DFT results

| crystal | symmetry | functional | remark | result |
|---|---|---|---|---|
| Li3CoFe3O8 | P1 | r2SCAN+U | - | largest atomic moment 3.67 μB; magnetisation 0.00 T; lead of parallel spins over the best other order -369 meV per magnetic atom |
| Hg2MnF6 | I4/m | r2SCAN+U | - | largest atomic moment 2.52 μB; magnetisation 0.00 T; lead of parallel spins over the best other order -2 meV per magnetic atom |
| Ce2Sc2Si2N | I4/mmm | GGA-PBE | - | largest atomic moment 0.84 μB; magnetisation 0.22 T; size of the spin polarisation at Fermi level 85 %; lead of parallel spins over the best other order 3 meV per magnetic atom |
| FeBe4Al | F-43m | r²SCAN | - | largest atomic moment 1.81 μB; magnetisation 0.00 T; size of the spin polarisation at Fermi level 0.0 %; lead of parallel spins over the best other order -121 meV per magnetic atom |
| Li3MgNi4O8 | R-3m | r²SCAN | - | largest atomic moment 1.65 μB; magnetisation 0.43 T; size of the spin polarisation at Fermi level 100 %; lead of parallel spins over the best other order 5 meV per magnetic atom |
| TiNi2Be3 | P6/mmm | r²SCAN | - | largest atomic moment 0.18 μB; magnetisation 0.08 T; size of the spin polarisation at Fermi level 17 %; lead of parallel spins over the best other order 7 meV per magnetic atom |
| Cs2Mn5O9 | P-3m1 | r2SCAN+U | - | largest atomic moment 3.78 μB; magnetisation 0.00 T; lead of parallel spins over the best other order -2 meV per magnetic atom |
| NiTcO3 | R-3 | r2SCAN+U | the magnetic order is undecided | largest atomic moment 1.64 μB; magnetisation 0.00 T; lead of parallel spins over the best other order -175 meV per magnetic atom |
| Ca2Mn2AsCl5 | P-3m1 | r2SCAN+U+rVV10 | - | largest atomic moment 4.51 μB; magnetisation 0.00 T |
| Rb2AgCrCl6 | P-3m1 | r2SCAN+U | - | largest atomic moment 2.77 μB; magnetisation 0.00 T; lead of parallel spins over the best other order -1 meV per magnetic atom |
| LaTh2FeSb6 | C222 | r²SCAN | - | largest atomic moment 2.73 μB; magnetisation 0.00 T; size of the spin polarisation at Fermi level 0.0 %; lead of parallel spins over the best other order -117.5 meV per magnetic atom |
| LiCo2TeO6 | R3 | r2SCAN+U | the magnetic order is undecided | largest atomic moment 2.59 μB; magnetisation 0.35 T; lead of parallel spins over the best other order 0.0 meV per magnetic atom |